First-principles data

Compound & System & Functional & Remark & Result \\
\hline
non-crystalline InGaZnO$_4$ & O atom (bonded to 1 In and 3 Zn; 3.10 Å from the defect) at an O vacancy (charge 0; the missing O was bonded to 1 Ga and 3 Zn; nearest metals Zn at 1.7 Å, Zn at 1.8 Å, Ga at 1.8 Å, Zn at 2.6 Å and In at 3.4 Å) & HSE06 on r2SCAN geometries & such values missed their lab check; a learned potential made the glass & quadrupole coupling C_Q of ¹⁷O -1.94 MHz \\
amorphous In-Zn oxide (In:Zn = 5:1) & O atom (neighbours In at 2.08 Å (which has 5 O), In at 2.12 Å (5 O), In at 2.24 Å (6 O), In at 2.27 Å (6 O); 3.43 Å from the defect) at an O vacancy (charge +2; the missing O was bonded to 4 In; nearest metals In at 2.3 Å, In at 2.5 Å, In at 2.6 Å, In at 2.7 Å and Zn at 3.2 Å) & LAK on r2SCAN geometries & such values missed their lab check; a learned potential made the glass & quadrupole coupling C_Q of ¹⁷O 3.62 MHz; field-gradient asymmetry η 0.78 \\
amorphous phase of In-Ga-Zn-O with 2:1:2 cation stoichiometry & O atom (bonded to 1 In, 1 Ga and 1 Zn at 1.83 to 2.14 Å), sample 2, generated by quenching, no defect introduced & r2SCAN with semicore states & such values missed their lab check; a learned potential made the glass & quadrupole coupling C_Q of ¹⁷O -3.37 MHz \\
amorphous phase of In-Ga-Zn-O with 2:3:1 cation stoichiometry & O atom (bonded to 1 In, 2 Ga and 1 Zn; 3.17 Å from the defect) at interstitial H (charge -1; as a hydroxyl; nearest metals Zn at 2.5 Å, Ga at 2.5 Å, Ga at 2.6 Å, Ga at 2.8 Å and Ga at 3.2 Å) & r2SCAN & such values missed their lab check; a learned potential made the glass; metals trap two of the electrons, and in HSE06 such forms are almost never as stable as charge +1 & quadrupole coupling C_Q of ¹⁷O -3.68 MHz; field-gradient asymmetry η 0.38 \\
amorphous phase of In-Ga-Zn-O with 2:2:1 cation stoichiometry & O atom (bonded to 2 Ga and 1 Zn at 1.85 to 2.05 Å), sample 1, generated by quenching, no defect introduced & HSE06 on r2SCAN geometries & such values missed their lab check; a learned potential made the glass & quadrupole coupling C_Q of ¹⁷O 4.47 MHz \\
amorphous phase of In-Ga-Zn-O with 3:1:1 cation stoichiometry & O atom (bonded to 4 In; 2.65 Å from the defect) at an O vacancy holding two H (charge +2; as one H on metal and a hydroxyl; the missing O was bonded to 1 In and 3 Zn; nearest metals In at 2.0 Å, Zn at 2.1 Å, Zn at 2.3 Å, Zn at 2.8 Å and Zn at 3.1 Å) & HSE06 on r2SCAN geometries & such values missed their lab check; a learned potential made the glass & quadrupole coupling C_Q of ¹⁷O 3.67 MHz \\
non-crystalline In$_2$O$_3$ & O atom (bonded to 3 In; 3.98 Å from the defect) at interstitial H (charge +1; as a hydroxyl; nearest metals In at 2.7 Å, In at 2.7 Å, In at 2.8 Å, In at 3.1 Å and In at 3.3 Å) & r2SCAN & such values missed their lab check; a learned potential made the glass; includes a lasting rearrangement of the glass & quadrupole coupling C_Q of ¹⁷O 4.51 MHz; field-gradient asymmetry η 0.68 \\
amorphous InGaO_x (In/Ga = 2/1) & O atom (of a hydroxyl; neighbours Ga at 1.91 Å (which has 5 O), Ga at 2.08 Å (5 O), In at 2.52 Å (6 O); H at 0.978 Å; 0.98 Å from the defect) at interstitial H (charge +1; as a hydroxyl; nearest metals Ga at 2.4 Å, In at 2.4 Å, Ga at 2.6 Å, Ga at 2.6 Å and In at 2.8 Å) & r2SCAN & such values missed their lab check; a learned potential made the glass; includes a lasting rearrangement of the glass; the sign means little, as η is near 1 & quadrupole coupling C_Q of ¹⁷O -4.76 MHz; field-gradient asymmetry η 0.92 \\
amorphous phase of In-Ga-Zn-O with 2:1:1 cation stoichiometry & O atom (bonded to 3 In and 1 Ga; 2.87 Å from the defect) at an O vacancy holding one H (charge +1; as H on metal; the missing O was bonded to 1 In, 1 Ga and 1 Zn; nearest metals Ga at 1.8 Å, In at 2.3 Å, Zn at 2.6 Å, Ga at 3.3 Å and Zn at 3.5 Å) & LAK on r2SCAN geometries & such values missed their lab check; a learned potential made the glass & quadrupole coupling C_Q of ¹⁷O 1.82 MHz \\
non-crystalline Ga$_2$O$_3$ & O atom (bonded to 3 Ga; 3.50 Å from the defect) at interstitial H (charge -1; as a hydroxyl; nearest metals Ga at 2.5 Å, Ga at 2.6 Å, Ga at 2.6 Å, Ga at 2.7 Å and Ga at 3.0 Å) & LAK on r2SCAN geometries & such values missed their lab check; a learned potential made the glass; metals trap two of the electrons, and in HSE06 such forms are almost never as stable as charge +1 & quadrupole coupling C_Q of ¹⁷O 4.84 MHz \\
amorphous phase of In-Ga-Zn-O with 3:1:2 cation stoichiometry & O atom (bonded to 3 In and 1 Zn at 2.00 to 2.20 Å), sample 2, generated by quenching, no defect introduced & r2SCAN with semicore states & such values missed their lab check; a learned potential made the glass & quadrupole coupling C_Q of ¹⁷O 0.52 MHz \\
amorphous phase of In-Ga-Zn-O with 1:3:2 cation stoichiometry & O atom (bonded to 1 In and 2 Ga at 1.85 to 2.13 Å), sample 3, generated by quenching, no defect introduced & HSE06 on r2SCAN geometries & such values missed their lab check; a learned potential made the glass & quadrupole coupling C_Q of ¹⁷O 5.13 MHz \\